Simulation summary

At the PET-OMat-S (machine-learned potential) level, Co$_{3}$Mn$_{2}$Al$_{2}$Ni [P-4m2, No. 115] shows an energy of formation of -0.39 eV per atom.

According to r2SCAN+D3(BJ), Hf$_{2}$VS$_{4}$Te$_{2}$ [Cm, No. 8] has a density of states within about 0.2 eV of the Fermi level of 0.348 states/eV per atom, a spin polarisation near the Fermi level of 65.11 % and a largest spin moment on one atom of 1.554 μB.